Computed values

## Zn3Ir2La3 (space group #63)
Meep, on r2SCAN results
wire-grid extinction ratio at 365 nm: 28.0 dB
wire-grid transmittance at 365 nm: 67 %

## IrV3O9 (space group C2/c)
Meep, on r2SCAN+U with the gap of HSE06 results
wire-grid extinction ratio at 365 nm: 10.4 dB
wire-grid transmittance at 365 nm: 69 %

## Zr5InPb3 (space group P63/mcm)
Meep, on r2SCAN results
wire-grid extinction ratio at 365 nm: 32.4 dB
wire-grid transmittance at 365 nm: 65 %

## 6H hexagonal perovskite MoCr2Ba3O9
Meep, on r2SCAN with the gap of HSE06 results
wire-grid extinction ratio at 365 nm: 9.8 dB
wire-grid transmittance at 365 nm: 56 %

## Ga6MnNd2 (space group #225)
Meep, on r2SCAN results
wire-grid extinction ratio at 365 nm: 33.6 dB
wire-grid transmittance at 365 nm: 67 %

## Y4HfN5 (space group I4)
Meep, on r2SCAN results
wire-grid extinction ratio at 365 nm: 12.3 dB
wire-grid transmittance at 365 nm: 75 %

## Bi4Ti5 (space group #87), gap: HSE06, wavelength: 365, period: 100, width: 30, height: 150
an index that was given by hand results
remark: with an index that was given by hand
wire-grid extinction ratio at 365 nm: 28.3 dB
wire-grid transmittance at 365 nm: 67 %
film's refractive index n at 365 nm: 2.18
film's extinction coefficient k at 365 nm: 2.87

## Pu6Tl2C (space group Fm-3m)
Meep, on r2SCAN results
wire-grid extinction ratio at 365 nm: 24.1 dB
wire-grid transmittance at 365 nm: 65 %

## SnZnCo2 (space group #225)
Meep, on r2SCAN+rVV10 results
wire-grid extinction ratio at 365 nm: 20.4 dB
wire-grid transmittance at 365 nm: 68 %

## Sc3As2S (space group #12)
Meep, on r2SCAN+rVV10 results
wire-grid extinction ratio at 365 nm: 24.3 dB
wire-grid transmittance at 365 nm: 67 %

## Sc3Rh2Ge3 (space group Cmcm)
Meep, on r2SCAN results
wire-grid extinction ratio at 365 nm: 30.2 dB
wire-grid transmittance at 365 nm: 65 %

## LaBaO (space group #129)
Meep, on r2SCAN results
wire-grid extinction ratio at 365 nm: 4.8 dB
wire-grid transmittance at 365 nm: 50 %

## Ti4CNS2 (space group #164)
Meep, on r2SCAN results
wire-grid extinction ratio at 365 nm: 19.8 dB
wire-grid transmittance at 365 nm: 67 %

## Pb3Pa (space group #221)
Meep, on r2SCAN results
wire-grid extinction ratio at 365 nm: 30.3 dB
wire-grid transmittance at 365 nm: 70 %

## HfSb (space group Cmcm)
Meep, on r2SCAN results
wire-grid extinction ratio at 365 nm: 33.6 dB
wire-grid transmittance at 365 nm: 64 %

## Pd3Mg2Sb (space group #164)
Meep, on r2SCAN results
wire-grid extinction ratio at 365 nm: 21.3 dB
wire-grid transmittance at 365 nm: 64 %